Crystal, Symmetry, Case, Method, Longest distance from Ge to its first shell of neighbours [Å], Strain normal to the (010) plane [%]
Pt2GeSi, Pmn21, -1.5% biaxial strain in the (010) plane, DFT (PBE), 3.000, 1.828